Computed values

## ordered Ga$_{0.25}$Al$_{0.75}$As (R3m, no. 160), neutral aluminum vacancy (V$_{Al}$) (site 2 of 6), 48-site supercell
r2SCAN results
mean outward NN displacement Δr around the defect: -0.146 Å
largest displacement of a host atom: 0.160 Å

## Mo-Ir-Cu compound Mo$_6$IrCu (Pm$\bar{3}$, no. 200), neutral molybdenum vacancy (V$_{Mo}$), 32-site supercell
r2SCAN results
mean outward NN displacement Δr around the defect: -0.040 Å
largest displacement of a host atom: 0.143 Å

## Ag-Cu-Al compound Ag$_6$Cu$_5$Al (Amm2, no. 38), neutral copper vacancy (V$_{Cu}$) (next to 4 Ag and 8 Cu), 36-site supercell
r2SCAN results
mean outward NN displacement Δr around the defect: 0.009 Å
largest displacement of a host atom: 0.212 Å

## ordered PbSe$_{0.75}$Te$_{0.25}$ (Cmmm, no. 65), neutral antisite selenium on the lead sublattice (Se$_{Pb}$) (next to 4 Se and 2 Te), 32-site supercell
r2SCAN results
mean outward NN displacement Δr around the defect: 0.039 Å
largest displacement of a host atom: 0.300 Å

## ordered Cd$_{0.5}$Hg$_{0.5}$Se (I$\bar{4}$2d, no. 122), neutral cadmium vacancy (V$_{Cd}$), 32-site supercell
r2SCAN results
mean outward NN displacement Δr around the defect: -0.230 Å
largest displacement of a host atom: 0.265 Å

## Ca-Au-Ga-Al compound Ca$_2$Au$_3$Ga$_4$Al (P$\bar{4}$m2, no. 115), neutral gallium vacancy (V$_{Ga}$) (site 1 of 3), 30-site supercell
r2SCAN results
mean outward NN displacement Δr around the defect: -0.024 Å
largest displacement of a host atom: 0.064 Å

## Pt-Cu compound PtCu$_8$ (I4/mmm, no. 139), neutral copper vacancy (V$_{Cu}$) (next to 10 Cu and 2 Pt), 27-site supercell
r2SCAN results
mean outward NN displacement Δr around the defect: -0.020 Å
largest displacement of a host atom: 0.050 Å

## Sc8PdCu2 (C2/m), neutral Cu vacancy, 33-atom cell
r2SCAN results
mean outward NN displacement Δr around the defect: -0.074 Å
largest displacement of a host atom: 0.631 Å

## V-Cu-Al compound V$_2$CuAl (P4/mmm, no. 123), neutral antisite aluminum on the vanadium sublattice (Al$_{V}$), 32-site supercell
r2SCAN results
mean outward NN displacement Δr around the defect: 0.019 Å
largest displacement of a host atom: 0.059 Å

## cesium iridium fluoride (Cs$_2$IrF$_6$) (Fm$\bar{3}$m, no. 225), neutral iridium vacancy (V$_{Ir}$), 36-site supercell
r2SCAN results
mean outward NN displacement Δr around the defect: 0.525 Å
largest displacement of a host atom: 0.525 Å

## scandium nickel fluoride (ScNiF$_5$) (C2/c, no. 15), neutral antisite nickel on the scandium sublattice (Ni$_{Sc}$), 28-site supercell
r2SCAN results
remark: not the ground state
mean outward NN displacement Δr around the defect: 0.043 Å
largest displacement of a host atom: 0.181 Å

## CdHgSSe (Cm, no. 8), neutral sulfur vacancy (V$_{S}$) (site 4 of 4), 32-site supercell
HSE06 results
mean outward NN displacement Δr around the defect: -0.127 Å
largest displacement of a host atom: 0.815 Å

## In$_4$Al$_4$PAs$_7$ (R3m, no. 160), neutral indium vacancy (V$_{In}$) (site 4 of 4), 48-site supercell
r2SCAN results
mean outward NN displacement Δr around the defect: -0.320 Å
largest displacement of a host atom: 0.396 Å

## Sr5InGe2 (Fmmm), neutral In vacancy, 32-atom cell
r2SCAN results
mean outward NN displacement Δr around the defect: 0.072 Å
largest displacement of a host atom: 0.128 Å

## zirconium gallium nitride (Zr$_2$GaN) (R3m, no. 160), neutral zirconium vacancy (V$_{Zr}$) (site 1 of 2), 28-site supercell
r2SCAN results
mean outward NN displacement Δr around the defect: 0.092 Å
largest displacement of a host atom: 0.123 Å

## Mg2MnIr5B2 (P4/mbm), neutral B-on-Mn antisite, 40-atom cell
PBEsol results
remark: not the ground state
mean outward NN displacement Δr around the defect: -0.085 Å
largest displacement of a host atom: 0.101 Å

## titanium platinum sulfide (TiPt$_3$S$_8$) (P$\bar{3}$m1, no. 164), neutral titanium vacancy (V$_{Ti}$), 48-site supercell
r2SCAN+D3(BJ) results
mean outward NN displacement Δr around the defect: 0.006 Å
largest displacement of a host atom: 0.196 Å

## titanium vanadium silicide (Ti$_9$VSi$_6$) (P312, no. 149), neutral titanium vacancy (Vac$_{Ti}$) (site 2 of 4), 32-site supercell
r2SCAN results
mean outward NN displacement Δr around the defect: -0.055 Å
largest displacement of a host atom: 0.136 Å

## beryllium silver vanadium oxide (BeAgVO$_4$) (I$\bar{4}$, no. 82), neutral silver vacancy (Vac$_{Ag}$), 35-site supercell
r2SCAN results
mean outward NN displacement Δr around the defect: 0.146 Å
largest displacement of a host atom: 0.174 Å

## AgSbTe$_2$ (P$\bar{3}$m1, no. 164), neutral tellurium vacancy (V$_{Te}$) (next to 6 Sb), 36-site supercell
r2SCAN results
mean outward NN displacement Δr around the defect: -0.641 Å
largest displacement of a host atom: 2.982 Å

## InGa$_2$N$_2$As (P3m1, no. 156), neutral nitrogen vacancy (V$_{N}$) (next to 4 Ga), 48-site supercell
r2SCAN results
mean outward NN displacement Δr around the defect: -0.172 Å
largest displacement of a host atom: 0.940 Å

## rhombohedral UCaO$_4$, neutral calcium vacancy (V$_{Ca}$), 24-site supercell
PBEsol results
mean outward NN displacement Δr around the defect: 0.160 Å
largest displacement of a host atom: 0.288 Å

## indium cobalt titanium selenide (InCoTiSe$_3$) (P2$_1$/m, no. 11), neutral indium vacancy (V$_{In}$), 36-site supercell
PBEsol results
mean outward NN displacement Δr around the defect: -0.036 Å
largest displacement of a host atom: 0.157 Å

## Mn-Fe-Co-Ni compound MnFe$_2$Co$_8$Ni (Cmm2, no. 35), neutral cobalt vacancy (V$_{Co}$) (next to 11 Co and 1 Ni), 36-site supercell
r2SCAN results
remark: doubtful: the cells may differ in a second way, such as a distortion that only some of them made, so their differences needn't come from the stated change
mean outward NN displacement Δr around the defect: -0.042 Å
largest displacement of a host atom: 0.233 Å

## CuFeBr$_2$I$_2$ (C2, no. 5), neutral iodine vacancy (V$_{I}$), 30-site supercell
PBEsol results
remark: not the ground state
mean outward NN displacement Δr around the defect: 1.215 Å
largest displacement of a host atom: 1.549 Å

## Mg2Pb5S7 (C2/m), neutral S vacancy (site 3 of 4), 42-atom cell
r2SCAN results
mean outward NN displacement Δr around the defect: -0.100 Å
largest displacement of a host atom: 0.106 Å

## PbCdS2 (P1), neutral S-on-Pb antisite (site 3 of 3), 24-atom cell
r2SCAN results
mean outward NN displacement Δr around the defect: -0.055 Å
largest displacement of a host atom: 0.487 Å

## titanium vanadium germanide (Ti$_2$VGe$_2$) (P4/mbm, no. 127), neutral antisite titanium on the germanium sublattice (Ti$_{Ge}$), 30-site supercell
r2SCAN results
mean outward NN displacement Δr around the defect: 0.034 Å
largest displacement of a host atom: 0.073 Å

## FeCoAl (P3m1), neutral Fe-on-Co antisite (14-fold site), 36-atom cell
r2SCAN results
mean outward NN displacement Δr around the defect: 0.008 Å
largest displacement of a host atom: 0.140 Å

## manganese chromium selenide (Mn$_4$CrSe$_8$) (R$\bar{3}$m, no. 166), neutral selenium vacancy (V$_{Se}$) (4-fold site), 26-site supercell
PBEsol results
mean outward NN displacement Δr around the defect: 0.204 Å
largest displacement of a host atom: 0.401 Å

## Ba-Ag-Ga compound Ba$_4$Ag$_2$Ga (R$\bar{3}$m, no. 166), neutral barium vacancy (V$_{Ba}$) (13-fold site), 28-site supercell
r2SCAN results
mean outward NN displacement Δr around the defect: -0.055 Å
largest displacement of a host atom: 0.396 Å

## potassium yttrium bismuth sulfide (K$_2$YBiS$_4$) (P2/m, no. 10), neutral potassium vacancy (V$_{K}$) (site 2 of 2), 32-site supercell
r2SCAN results
mean outward NN displacement Δr around the defect: 0.036 Å
largest displacement of a host atom: 0.123 Å